When Cu2ZrAs2 (P-3m1) is calculated with HSE06, the density of states within about 0.4 eV of the Fermi energy is 0.123 states/eV per atom.
We ran BEEF-vdW on Cu2PdSn (Pmn21) and found that its density of states within about 0.4 eV of the Fermi energy is 0.348 states/eV per atom.